Computed values

hexagonal lanthanum oxide [P-3m1, trigonal], (Y_La + Va_O) complex, charge 0, on the O site with 6 La at 2.73 Å, atom: Y with 6 O at 2.22 to 2.80 Å, part of the defect
functional: r²SCAN
remark: leaves out electrons in basins with no nucleus
Bader charge of Y (ground state): 2.03 e

IrAl [Pm-3m, cubic], yttrium diffusion via vacancies, on Ir's site, paired with a vacancy of Ir
functional: r²SCAN
Bader charge of Y (at the transition state): 1.46 e
magnetic moment of Y (at the transition state): 0 μB
relaxation volume (at the transition state): 18.0 Å³
shortest Y-Al distance (at the transition state): 2.73 Å
shortest Y-Ir distance (at the transition state): 2.76 Å

IrSi (iridium monosilicide) [Pnma, orthorhombic], yttrium diffusion via vacancies, on Ir's site, paired with a vacancy of Ir, axes b < a < c
functional: r²SCAN
Bader charge of Y (at the transition state): 1.74 e
magnetic moment of Y (at the transition state): 0 μB
relaxation volume (at the transition state): 15.6 Å³
shortest Y-Ir distance (at the transition state): 2.80 Å
shortest Y-Si distance (at the transition state): 2.83 Å

Mo (molybdenum) [Im-3m, cubic], (100) cleavage through a layer of substitutional Y on Mo sites, 2.52 Y per nm² or 1 per 4 primitive cells of the plane, neutral cell, cut between atomic planes 1.58 Å apart, with Y in the crystal before cleaving
functional: r²SCAN
remark: r2SCAN probably overstates the clean faces' magnetism
Bader charge of Y: 1.21 e
shortest Y-Mo distance: 2.806 Å
expansion normal to the sheet: 0.13 Å

Ni2Si (dinickel silicide) [Pnma, orthorhombic], point defect Y_Ni, the lowest of the inequivalent sites
functional: r²SCAN
Bader charge of Y: 1.51 e
magnetic moment of Y: 0 μB
relaxation volume: 19.3 Å³
shortest Y-Ni distance: 2.65 Å
shortest Y-Si distance: 2.66 Å

Cu [Fm-3m], Y migration by the vacancy mechanism, on Cu's site, paired with a vacancy of Cu
functional: r²SCAN
Bader charge of Y (in the lowest state): 1.62 e
magnetic moment of Y (in the lowest state): 0 μB
relaxation volume (in the lowest state): 11.3 Å³
shortest Y-Cu distance (in the lowest state): 2.57 Å

yttrium interstitial in amorphous Ta75Si25, relaxed from the largest voids, mean over sites
functional: r²SCAN
remark: a learned potential made the glass
Bader charge of Y (at the easiest hop's saddle): 1.15 e
Bader volume of Y (at the easiest hop's saddle): 14.7 Å³
magnetic moment of Y (at the easiest hop's saddle): 0 μB
distance from Y to its nearest atom (at the easiest hop's saddle): 2.62 Å